At the harmonic transition-state theory on RPBE//rev-vdW-DF2 level, the reaction CoCp2* → Co(cyclo[CCHCHCHCH])(Cp)* + H* on Co/Si-terminated CoSi(100) shows a log10 of the forward rate constant in s⁻¹ (200 °C) of 9.4, a log10 of the forward rate constant in s⁻¹ (300 °C) of 9.9, a log10 of the forward rate constant in s⁻¹ (400 °C) of 10.3, a log10 of the backward rate constant in s⁻¹ (300 °C, per site at unit coverages) of 10.2 and a log10 of the reaction probability per collision from the gas (300 °C) of -6.4.
According to PBEsol on HSE06 geometries, interstitial oxygen (O<sub>i</sub>) in corundum (Al<sub>2</sub>O<sub>3</sub>) (charge -1, spin 1/2, about C2 symmetry, nucleus: Al with 6 O at 1.84 to 2.06 Å, 1.84 Å from the atom with the most spin, mean of 2 alike) (remark: this charge is never the stable one; the isotropic part lacks core polarization) has an isotropic ²⁷Al hyperfine coupling a of -12.3 MHz and an axial ²⁷Al hyperfine coupling b (A∥ = a + 2b) of 0.75 MHz.
At the RPBE//r²SCAN+rVV10 level, pentanenitrile adsorbed on clean (111) surface of copper (in-plane cell area 0.88 nm²) (remark: not checked against measurements) shows a molecular adsorption energy (negative if bound) of 0.24 eV.
At the DFT (LDA) level, wurtzite AlN with In on 41.7% of the cation sites (stress-free, one quasi-random Al28In20N48 cell) shows a static permittivity perpendicular to c (at fixed strain) of 9.77 and a static permittivity along c (at fixed strain) of 11.10.
According to HSE06-D3(BJ)//r²SCAN+rVV10, the reaction [C5H9O2]* + HfCp(NMe2)3 → NMe2* + [C5H9O2]Hf(C5H5)(NMe2)2 (HfCp(NMe2)3 = (cyclopentadienyl)tris(dimethylamido)hafnium) at a full inhibitor layer of pivalic acid (bound by tBuCOOH + OH* → C5H9O2* + H2O; 2.8 per nm²) on amorphous SiO2 with 4.1 OH per nm² (1.45 nm² cell) (remark: not checked against measurements; a spectator ligand has slipped on or left its metal; one patch of a glass that a learned potential made; the slab has a lower form) has a transition-state energy (relative to the separated reactants) of 1.65 eV and an activation barrier (from the adsorbed state) of 2.59 eV.
At the PBE0-D3(BJ)//ωB97X-D3(BJ) level, an intermediate of the gas-phase silylation Ru(MeCp)2 + SiH4 → Ru(MeCp)(SiH3) + MeCpH (singlet, whose only reacting bonds are the old Ru-C and the new Ru-Si; MeCpH: 1-methylcyclopentadiene) (remark: not checked against measurements) shows an enthalpy at 298 K relative to the separated reactants of 99.0 kJ/mol.
According to HSE06-D3(BJ)//r²SCAN+rVV10, the reaction N-H* + Hf(NMe2)4 → N-Hf(NMe2)3* + HNMe2 (Hf(NMe2)4 = tetrakis(dimethylamido)hafnium) at a full inhibitor layer of hexafluoroacetylacetone (enol) (bound by Hhfac + NH2* → C5HO2F6* + NH3; 1.7 per nm²) on a-Si<sub>3</sub>N<sub>4</sub> surface bearing 4.3 NH<sub>2</sub> groups and 4.3 NH groups per nm² (in-plane cell area 1.16 nm²) (remark: not checked against measurements; its edge-sharing tetrahedra may be unusually reactive; one patch of a glass that a learned potential made; the slab has a lower form) has a transition-state energy (relative to the separated reactants) of 1.60 eV, an activation barrier (from the adsorbed state) of 2.19 eV, a shift of the transition-state energy by the inhibitor (inhibited less uninhibited surface, each at its best site) of 2.53 eV and a reaction energy (from the separated reactants to the separated products) of 1.78 eV.
At the PBEsol (partly with r²SCAN force constants) + T-matrix and Boltzmann transport level, S on O's site in wurtzite ZnO (P63mc) (neutral, 1e20 defects/cm³, 300 K, relaxation-time approximation) (remark: the same calculation in r2SCAN missed its lab check) shows a phonon frequency (below which 50% of the heat is carried) of 1.9 THz and a phonon mean free path (below which 50% of the heat is carried) of 130 nm.